compound	symmetry	system	functional	result
PdNiAu6	I4/mmm	+2% biaxial strain in the (001) plane	EAM (force field)	atomic volume 16.1 A^3/atom
Fe4CoAl2	R-3m	-	DFT-PBEsol	volumetric mass density 7.118 g/cm³; mean nearest-neighbour (NN) spacing 2.391 Å; lattice parameter along the a axis 3.962 Å; c 17.31 Å; Al-site bond length averaged over the 14 nearest neighbours 2.615 Å